First-principles data

| compound | symmetry | case | theory | result |
|---|---|---|---|---|
| BeHgCdS3 | Imm2 | on the lattice of BeHgZnS3 | r²SCAN | E<sub>onset</sub> (α = 10 μm⁻¹) 2.919 eV; optical reflectivity at a wavelength of 589 nm 21.89 %; real refractive index (589 nm) 2.751; extinction coefficient at 589 nm 0.131; real refractive index (193 nm) 2.562; extinction coefficient at 193 nm 1.217 |
| BaSrIn<sub>2</sub>Sb<sub>2</sub> | P-3m1, #164 | - | r²SCAN | atomic volume 35.0 Å3/atom |